| formula | space group | case | functional | E_form [eV per atom] | measured |
|---|---|---|---|---|---|
| BBeCr | Pnma, No. 62 | spin-restricted | r2SCAN | -0.3 | - |
| Mo3Se4 | R-3 | no spin | r2SCAN | -0.6 | - |
| LaMnNi4 | F-43m, No. 216 | - | r2SCAN | -0.2 | LaMnNi4 (P6/mmm): formation enthalpy = -32 kcal/mol, or -0.231 eV/atom (298 K, aluminum solution calorimetry) |
| PbGe2F10 | P-1 | - | r2SCAN | -2.6 | - |
| Ho4OsZn3 | Cmmm, No. 65 | - | r2SCAN | -0.4 | - |
| Ba2DyGaS5 | Cmc21 | - | PBE | -1.8 | - |
| CaHI | P4/nmm, No. 129 | - | r2SCAN+rVV10 | -1.3 | - |
| Cs6PdPt2 | Immm | - | PBE | 0.0 | - |
| HO6V3 | Cm, No. 8 | - | r2SCAN | -2.4 | - |
| ErLiRh2 | Fm-3m, No. 225 | - | r2SCAN | -0.6 | - |
| Cs5AuSn4 | P-4m2 | - | r2SCAN | -0.3 | - |
| V3Mo2F12 | P-31m | - | r2SCAN+U | -2.7 | - |
| H7RhSr | R3m, No. 160 | - | LDA | -0.4 | - |
| Co3HO10P2 | P1, No. 1 | - | r2SCAN+U | -1.7 | - |
| Ba3Ag3Bi2Sb | P-6m2 | - | HSE06 | -0.8 | - |
| CaFeGeO5 | C2/c, No. 15 | - | r2SCAN | -2.1 | - |
| FeMo2NaO8 | C2/c, No. 15 | - | r2SCAN+U | -1.9 | - |
| Cu3Te3Y | R-3, No. 148 | - | r2SCAN+rVV10 | -0.6 | - |
| NiBe2 | Fd-3m | - | r2SCAN | -0.3 | - |
| CsCl-type AuCs | Pm-3m, No. 221 | - | HSEsol | -0.2 | - |
| C2LaLiO6 | C2/c, No. 15 | - | r2SCAN | -2.3 | - |
| LuScCo2Si4 | Amm2 | - | r2SCAN | -0.7 | - |
| AlGa3 | Pmn21, No. 31 | - | r2SCAN | 0.0 | - |
| MgFe4MoO8 | C2/m | - | r2SCAN+U | -1.9 | - |
| NiSi2Sr | Cmcm, No. 63 | - | r2SCAN | -0.5 | - |
| AlIrS3 | R3c, No. 161 | - | r2SCAN | -0.8 | - |
| BaHgIn3 | I4mm, No. 107 | - | r2SCAN | -0.5 | - |
| Br3MoSe | C2/m, No. 12 | - | r2SCAN+rVV10 | -0.6 | - |
| RuSiSr8 | P4/nmm, No. 129 | - | r2SCAN | -0.2 | - |
| Li5Pb6Pd6 | R-3, No. 148 | - | r2SCAN | -0.4 | - |
| MoSb2Ti5 | Pmmm, No. 47 | - | PBEsol | -0.4 | - |
| Hf2O6SrZn | R3, No. 146 | - | HSEsol | -3.1 | - |